Simulation summary

r²SCAN gives orthorhombic Y2Ti2SiGe (space group Imma, orthorhombic) an E_f of -0.76 eV/atom.
PBEsol gives rhombohedral PdAgC2 (space group R-3m, rhombohedral) a directionally averaged resistivity–mean free path product of 12.32 10⁻¹⁶ Ω m², a basal-plane ρλ of 10.97 10⁻¹⁶ Ω m², a ρ × λ parallel to the c axis of 16.36 10⁻¹⁶ Ω m², a νH of 0.411, a polycrystalline P-wave velocity of 5.114 km/s and a polycrystalline shear wave velocity of 1.984 km/s.
GFN1-xTB (tight binding) gives tetragonal Ag9Cu (space group P4/mmm, tetragonal) (remark: without LO-TO splitting) a highest Γ-point phonon frequency of 165 cm-1.
PBEsol gives rhombohedral Ga4Al3P4As3 (space group R3m, rhombohedral) a calculated minimum direct energy gap of 1.182 eV.
HSE03 gives orthorhombic Sr2TaNO3 (space group Cmcm, orthorhombic) a calculated band gap of 1.81 eV.
r²SCAN+D3(BJ) predicts that orthorhombic CN2OS2 (space group P2_12_12_1, orthorhombic) (pressure: 4 GPa) has a lattice parameter b of 9.152 Å, a c of 10.06 Å, a mass density of 2.319 g/cm^3, an average nearest-neighbor distance ⟨dNN⟩ of 1.405 Å, a min. O–1NN distance of 1.466 Å and a longest center-to-vertex distance in the O coordination polyhedron of 1.466 Å.
PBEsol predicts that hexagonal InGaBP3 (space group P6_3mc, hexagonal) has a shear modulus (VRH average) of 43.27 GPa, an E_VRH of 111.1 GPa, an elastic stiffness constant C11 of 127.5 GPa, an elastic stiffness constant C12 of 58.20 GPa, an elastic stiffness constant C13 of 45.42 GPa and an elastic stiffness constant C33 of 237.7 GPa.
SevenNet-l3i5 (machine-learned potential) gives rhombohedral Gd6TeO12 (space group R-3, rhombohedral) (remark: without LO-TO splitting) a highest Γ-point phonon frequency of 641 cm-1.
PBEsol predicts that w-BN (space group P63mc) (-2.4% uniaxial strain along [1-100]) has a calculated band gap of 4.73 eV. When unstrained BN (hexagonal, P63/mmc) is measured, the band gap is 6.4 eV (approximate).
PET-OMat-S (machine-learned potential) gives Na2NiPd2 (space group C2/m) a mean atomic volume of 19.9 A^3/atom.
r²SCAN gives L12 Mn3Ge ((001) plane strained biaxially by +2%) a mean atomic volume of 13.8 A^3/atom.
HSE06+BSE gives ZnV2O6 (space group Amm2) (+2% biaxial strain in the (001) plane) a lowest direct exciton binding energy of 1.422 eV and a lowest bright exciton energy of 2.222 eV.
SCAN predicts that FeB-type titanium monosilicide ((100) plane strained biaxially by +0.8%) has a mean atomic volume of 14.8 A^3/atom.
PET-OMAD-S (machine-learned potential) gives tetragonal BeZnSe2 (space group P-4m2, tetragonal) a mean atomic volume of 19.5 A^3/atom.
PBEsol gives hexagonal BaSr5Zr6O18 (space group P-6m2, hexagonal) a mean atomic volume of 14.7 A^3/atom.
SCAN gives NiCu3Ag (space group Cm) (remark: doubtful: it includes the strain energy of another functional's geometry) a NiCu4–NiAg4 mixing energy (I4/m endmembers as reference) of 64.05 meV per atom.
r²SCAN predicts that YBi3O4Se2 (space group Amm2) (+1% biaxial strain in the (001) plane) (remark: without LO-TO splitting) has a highest Γ-point phonon frequency of 512 cm-1.
MACE-MPA-0 (machine-learned potential) predicts that trigonal Sn4Si3C (space group P3m1, trigonal) has a lowest zone-center optical phonon frequency (negative if imaginary) of 43.28 cm-1.
BEEF-vdW gives orthorhombic AlInGa4P2As4 (space group C222, orthorhombic) a polycrystalline shear wave velocity of 2.950 km/s and an elastic Debye temperature θD of 338.2 K.
DD-r²SCANH gives trigonal GaAl5PAs5 (space group P3m1, trigonal) (ε_biax = +2.4% in the (0001) plane, all other strains zero) a calculated band gap of 2.01 eV.
PET-MAD-S 1.6 (machine-learned potential) predicts that matlockite-type BaFCl (space group P4/nmm) has a lowest zone-center optical phonon frequency (negative if imaginary) of 80.61 cm-1.
HSEsol gives orthorhombic Pd4Au (space group Immm, orthorhombic) ((010) plane strained biaxially by +0.5%) a calculated band gap of 0.00 eV.
PBEsol gives rhombohedral Ga4BP4Sb (space group R3m, rhombohedral) (pressure: 9 GPa) a calculated band gap of 0.00 eV.
HSE06 gives monoclinic palladium(II) selenate (space group C2/c, monoclinic) (using the PdSO4 cell parameters) a calculated minimum direct energy gap of 3.519 eV.
r²SCAN+rVV10 gives orthorhombic InAl2NP2 (space group Imm2, orthorhombic) (remark: doubtful: it includes the strain energy of another functional's geometry) an E_f of -0.69 eV/atom.
vdW-DF3-opt2 gives orthorhombic Ca2Al3 (space group Fdd2, orthorhombic) a mean atomic volume of 24.1 A^3/atom.
LDA predicts that rhombohedral BaSrAsI (space group R3m, rhombohedral) ((11-20) plane strained biaxially by +1.6%) has a mean atomic volume of 36.7 A^3/atom.
TPSS predicts that L12 PtFe3 has a magnetization M of 2.15 Bohr magnetons per atom. In experiments on it, the saturation moment per atom is 2.2 μB (Cu3Au (L1_2) type, ordered, extrapolated to 0 K, magnetization).
r²SCAN+SOC predicts that tetragonal Ta2MoSi2 (space group P4/mbm, tetragonal) has a mean atomic volume of 15.2 A^3/atom.
SCAN0 predicts that monoclinic Ca6Se4S (space group C2, monoclinic) (remark: doubtful: it includes the strain energy of another functional's geometry) has a Ca6S5–Ca6Se5 mixing energy (C2/m endmembers as reference) of 4.724 meV per atom.
vdW-DF2 predicts that trigonal TlMgGaCl6 (space group P312, trigonal) (remark: without LO-TO splitting) has a highest Γ-point phonon frequency of 280 cm-1.
PBEsol gives MgIn2Hf3Ir6 (space group Immm) a bulk modulus B of 215 GPa.